According to optB88-vdW//r²SCAN+rVV10, the reaction BuCN → C5H8N* + H* (by C-H scission, with the H going to the surface's N; BuCN = pentanenitrile) on bare TiN(100) (1.16 nm² cell) (remark: not checked against measurements) has a reaction energy from the separated reactants to the adsorbed products of -0.34 eV. At the optB88-vdW//rev-vdW-DF2 level, Zn(C2H5)2* + MoF5* → Zn(C2H5)2F* + MoF4* on Mo(110) (remark: this method puts whole depositions too far uphill; a bond is so stretched that an adsorbate may be little more than its pieces) shows a reaction energy with each species adsorbed separately of -0.40 eV. According to r²SCAN+rVV10, the reaction Si-O + HF → Si-F + H-O of one molecule with one Si-O bond in borophosphosilicate glass with three B and two P to 14 Si (modelled as Si28B6P4O75) (at one 1.62 Å bond picked as typical, with the attacked Si bonded to 4 O, and the leaving O to 2 Si at an angle of 143° to the bond) (remark: this method missed its lab check on reaction energies; the glass is a bond-switching model) has an E(product) − E(empty glass) − E(free molecule) of -0.09 eV. According to rev-vdW-DF2, the reaction CH3NH* → CH2NH* + H* on Si-terminated Mo5Si3(110) (remark: not checked against measurements) has a reaction energy with each species adsorbed separately of 0.01 eV. At the r²SCAN+rVV10 level, the reaction Ru(tmm)(CO)3 → Ru(tmm)(CO)2* + CO (Ru(tmm)(CO)3 = tricarbonyl(trimethylenemethane)ruthenium) at a full inhibitor layer of butyl(dimethylamino)dimethylsilane (bound by SiMe2(nBu)(NMe2) + H* → SiC6H15* + C2H7N; 0.7 per nm²) on methylated a-SiO2 representing SiOCH, with surface densities of 2.8 nm⁻² for Si-CH3 and 1.4 nm⁻² for OH (1.45 nm² cell) (remark: not checked against measurements; one patch of a glass that a learned potential made; the slab may have a lower form) shows a reaction energy from the separated reactants to the adsorbed products of 1.37 eV and a reaction energy from the separated reactants to the separated products of 1.61 eV. According to HSE06-D3(BJ)//r²SCAN+rVV10, the reaction Cl* + H* → HCl(g) (recombinative desorption) at the two atoms of one dimer (Si-Cl and Si-H) on otherwise clean Si(001)-2×1 with one Ga atom substituted at the nearest equivalent top-layer site that is not bonded to the site (2.36 nm² cell) (remark: not checked against measurements) has an energy of reaction to the separated products of 2.88 eV. According to r²SCAN+rVV10//rev-vdW-DF2, the reaction Ru(PhEt)(chd)* + O* → Ru(cyclo[CH2CHCHCHCHCH])(PhEt)* + OH* on Ru(0001) (PhEt: ethylbenzene, chd: 1,3-cyclohexadiene) (remark: this method puts whole depositions too far uphill) has a reaction energy with each species adsorbed separately of -1.69 eV. At the rev-vdW-DF2 level, the reaction Ru(cyclo[CCHCHCHCH])(Cp)* → Ru(Cp)* + cyclo[CCHCHCHCH]* on Ru/Si-terminated CsCl-type RuSi(110) (remark: this method puts whole depositions too far uphill) shows a reaction energy with each species adsorbed separately of 0.43 eV. At the ωB97M-V//r²SCAN+rVV10 level, the etch step HCl(g) → Cl (on 1 Hf) + H (on 1 O) (HCl splitting its H-Cl bond, starting over Hf and O) on hydroxylated (-111) surface of monoclinic HfO2, with 2.3 terminal OH, 2.3 bridging OH and 2.3 H2O per nm² (1.31 nm² cell) (remark: not checked against measurements) shows a reaction energy ΔEr from the isolated reactants to the product of -1.55 eV and a reaction energy ΔE for the same dissociation step (most stable product found relative to the isolated reactants, possibly bonded differently than in the equation) of -1.65 eV. At the RPBE//rev-vdW-DF2 level, the TaN(10-11) surface reaction CH3CH2CH* → CH3CH2C* + H* (ε phase, N-terminated slab) (remark: not checked against measurements) shows a reaction energy with each species adsorbed separately of -0.61 eV. According to HSE06-D3(BJ)//r²SCAN+rVV10, the reaction SiH2CH3* → SiH(CH3)* + H* (decomposition of an adsorbed fragment; the group's H moves to a surface Ge atom that is three or more bonds from its site, and its Si atom bonds to a surface Ge atom that is two bonds from its site) at the two atoms of one dimer (Ge-SiH2CH3 and Ge-H) on otherwise clean Si(001)-(2×1) with a Ge top layer (2.36 nm² cell) (remark: not checked against measurements; a state with two lone dangling bonds may have a lower, spin-polarized form) has a reaction energy of 0.17 eV. According to r²SCAN+rVV10//rev-vdW-DF2, CHNCH* → HCN* + CH* on Si-terminated CoSi2(111) (remark: not checked against measurements) has a reaction energy with each species adsorbed separately of 0.17 eV. According to rev-vdW-DF2, the reaction Rh(MeCp)(chd)* → Rh(chd)* + (MeCp)* on Rh(111) (chd: 1,3-cyclohexadiene) (remark: this method puts whole depositions too far uphill) has a reaction energy with each species adsorbed separately of -2.11 eV. According to rev-vdW-DF2, the elementary step Ir(CH2CHCH2)* + * → Ir* + CH2CHCH2* on Ir(211) (remark: this method puts whole depositions too far uphill) has a reaction energy with each species adsorbed separately of -0.21 eV. According to rev-vdW-DF2, the splitting of surface-bound Al(N(CH3)2)2(Me-amd) into the adsorbates Al(N(CH3)2)2 and Me-amd on IrAl(110) terminated by a mixed Al–Ir layer (Me-amd: N,N'-dimethylacetamidinate) (remark: this method puts whole depositions too far uphill) has a reaction energy with each species adsorbed separately of -0.38 eV. At the HSE06-D3(BJ)//r²SCAN+rVV10 level, the reaction O-AlMe2* + O3 → O-AlMe(OOOMe)* (oxidant's insertion; following O-H* + AlMe3 → O-AlMe2* + CH4; the grafted Al is bonded to one O and one OH of the surface) on hydroxylated α-Al2O3(0001), with 15.3 bridging OH per nm² (1.37 nm² cell) (remark: not checked against measurements) shows an overall reaction energy, from the separated reactants to the product of -3.49 eV and a ΔE_rxn from the separated reactants to the product, at the most favourable site found of -3.78 eV. At the RPBE//rev-vdW-DF2 level, the formation of Al(CH3CH(CH2)CH3)I* and CH3CH(CH2)CH3* from Al(CH3CH(CH2)CH3)2I* on the Al3Ti(110) slab terminated by Al atoms (remark: this method puts whole depositions too far uphill) shows a reaction energy with each species adsorbed separately of -0.50 eV. At the rev-vdW-DF2 level, the reaction TiI4* + Si* → TiI3* + SiI* on Si-terminated TiSi(210) (axes b < c < a) (remark: this method puts whole depositions too far uphill) shows a reaction energy with each species adsorbed separately of 0.05 eV. At the optB88-vdW//rev-vdW-DF2 level, the reaction SiI* → I* + Si* on Si-terminated Mo3Si(110) (remark: not checked against measurements) shows a reaction energy with each species adsorbed separately of -0.34 eV. According to rev-vdW-DF2, the reaction Al(CH3)2* + TiCl4* → Al(CH3)2Cl* + TiCl3* on Al-terminated γ-TiAl(110) (remark: this method puts whole depositions too far uphill) has a reaction energy with each species adsorbed separately of 0.09 eV. According to RPBE//rev-vdW-DF2, the reaction Ni(CH3N(CH2)CH2CH(CH3)O)* → Ni* + CH3N(CH2)CH2CH(CH3)O* on Ni-terminated δ-Ni2Si(100) (axes b < a < c) (remark: this method puts whole depositions too far uphill) has a reaction energy with each species adsorbed separately of -0.20 eV. According to optB88-vdW//r²SCAN+rVV10, the reaction HfI4 → HfI3* + I* at a full inhibitor layer of butanal (bound by butanal → C4H7O* + ½ H2; 4.0 per nm²) on clean tungsten (110) surface (1.48 nm² cell) (remark: not checked against measurements; the inhibitors move aside, over an unknown barrier) has a reaction energy from the separated reactants to the adsorbed products of 0.57 eV. According to RPBE//rev-vdW-DF2, the reaction Cu(P(CH3)3)(acac)* → Cu(acac)* + P(CH3)3* on Cu(111) (acac: acetylacetonate) (remark: this method puts whole depositions too far uphill) has a reaction energy with each species adsorbed separately of -0.36 eV. At the r²SCAN+rVV10 level, the reaction H* + H* → H2(g) (recombinative desorption) at neighbouring atoms of two dimers in one row (Ge-H and Ge-H) on otherwise clean Ge(001)-2×1, strained by −1.5% in its plane (2.48 nm² cell) (remark: not checked against measurements) shows an energy of reaction to the separated products of 0.99 eV, an E_rxn, adsorbed final state, no desorption of 0.92 eV and a product desorption energy of 0.07 eV. At the r²SCAN+rVV10//rev-vdW-DF2 level, *C2H5 → *CH3CH + *H on the Ni/Si-terminated NiSi(111) facet (remark: not checked against measurements) shows a reaction energy with each species adsorbed separately of 0.03 eV. According to RPBE//rev-vdW-DF2, SiF* + H* → HF* + Si* on NbSi2 (10-12), Si-terminated surface (remark: not checked against measurements) has a reaction energy with each species adsorbed separately of 1.60 eV. According to rev-vdW-DF2 on r²SCAN+rVV10 geometries, the reaction Si-C + NH3 → Si-NH2 + H-C of one molecule with one Si-C bond in a-SiCN:H with 39 at.% H (modeled as Si36N22C28H54) (at one 1.89 Å bond picked for a low product, with the attacked Si bonded to 1 H, 1 N and 2 C, and the leaving C to 1 H and 3 Si at angles of 90°, 110° and 146° to the bond) (remark: the same calculation in r2SCAN+rVV10 missed its lab check on reaction energies; the glass is a bond-switching model) has an E(product) − E(empty glass) − E(free molecule) of -1.44 eV. According to rev-vdW-DF2//r²SCAN+rVV10, the reaction MeSH → SMe* + H* (by S-H scission, opening one of the surface's Si-N bonds; MeSH = methanethiol) on a-Si3N4 with 4.3 NH2/nm² and 4.3 NH/nm² (1.16 nm² cell) (remark: not checked against measurements; its edge-sharing tetrahedra may be unusually reactive; one patch of a glass that a learned potential made; the slab has a lower form) has a reaction energy from the separated reactants to the adsorbed products of -0.47 eV. At the optB88-vdW//rev-vdW-DF2 level, CH3CCHCCH2* → CH2CCHCCH2* + H* on the Sc/Si-terminated ScSi(010) surface (lattice constants c < a < b) (remark: not checked against measurements) shows a reaction energy with each species adsorbed separately of 0.05 eV. According to r²SCAN+rVV10//rev-vdW-DF2, the reaction AlH2(iPr-amd)* → AlH2* + iPr-amd* on Al/Co-terminated CoAl(110) (iPr-amd: N,N'-diisopropylacetamidinate) (remark: this method puts whole depositions too far uphill; the slab's lower magnetic state isn't used) has a reaction energy with each species adsorbed separately of 1.18 eV. At the rev-vdW-DF2//r²SCAN+rVV10 level, the etch step Cl2(g) → 2 Cl (each on 3 Ta) (Cl2 breaking its Cl-Cl bond) on bare Ta(110) (1.23 nm² cell) (remark: not checked against measurements) shows a reaction energy ΔEr from the isolated reactants to the product of -6.60 eV. According to RPBE//r²SCAN+rVV10, the ligand transfer F* + BBr3 → Br* + BFBr2, which hands Br to a top Al atom (originally bonded to 5 F) on α-AlF3(01-12) at its fivefold site (1.92 nm² cell) (remark: not checked against measurements; the ligand ends on another atom) has a reaction energy from the separated reactants to the separated products of -0.14 eV and an E_des of the gaseous product of -0.18 eV.